Calculated properties

| Compound | Symmetry | experiment | Functional | Remark | E_form [eV/atom] |
|---|---|---|---|---|---|
| Sr4SnTe5 | I4/mmm, #139 | - | optB88-vdW | doubtful: it includes the strain energy of another functional's geometry | -1.53 |
| Ca2Mg2Ag3AuZn2 | C2, #5 | - | PBEsol | - | -0.30 |
| CaLa3Al8 | P3m1, #156 | - | r2SCAN | - | -0.48 |
| LaCu2Al | R-3m, #166 | - | LAK | - | -0.35 |
| MgMo4AlC2 | P-6m2, #187 | - | r2SCAN | - | -0.11 |
| ordered LaSn0.25Ge0.75 | Cm, #8 | - | LAK | doubtful: it includes the strain energy of another functional's geometry | -0.83 |
| K2SrSiO4 | I-42m | - | HSE06 | - | -2.40 |
| SrPb2Br5Cl | Cm | - | r²SCAN+D3(BJ) | doubtful: it includes the strain energy of another functional's geometry | -1.73 |
| MgZr3Pt2AuAl2 | Amm2, #38 | - | PET-OMat-S (machine-learned potential) | - | -0.82 |
| W2N | Pnnm, #58 | W2N (Fm-3m): formation enthalpy = -17 kcal/mol, or -0.246 eV/atom (298 K) | r2SCAN | - | -0.07 |
| ZrHf2S2Se4 | P-3m1 | - | r2SCAN | doubtful: it includes the strain energy of another functional's geometry | -1.65 |
| MgHfPd | P4/nmm, #129 | - | r²SCAN+SOC | doubtful: it includes the strain energy of another functional's geometry | -0.54 |
| Mo4Pt3Ir | Cmm2 | - | PBEsol | - | -0.37 |
| SrPt3Cu2 | P6/mmm, #191 | - | TM | - | -0.43 |
| Na2AsInTe4 | P2/m, #10 | - | r2SCAN | - | -0.55 |
| Sc3ZrCu2 | P4/mmm, #123 | - | vdW-DF3-opt2 | - | -0.21 |
| CuGeP2 | I-42d, #122 | - | LDA | doubtful: it includes the strain energy of another functional's geometry | -0.06 |
| Mo2CuC | P63/mmc, #194 | - | HSE06 | doubtful: it includes the strain energy of another functional's geometry | 0.16 |
| NaMgCuF6 | P312, #149 | - | LDA | - | -2.61 |
| CaLaYZn | I4/mmm, #139 | - | PET-OMat-S (machine-learned potential) | - | -0.11 |
| MoVIr2 | P4/mmm | - | RPA@r²SCAN | - | -0.42 |
| Au2Ni4In2BC | I4/mmm | - | r2SCAN | - | 0.16 |
| BaAu3Si | R3m, #160 | - | PBEsol+SOC | doubtful: it includes the strain energy of another functional's geometry | -0.55 |
| ZrWO4 | Pc, #7 | - | HSE06 | - | -2.51 |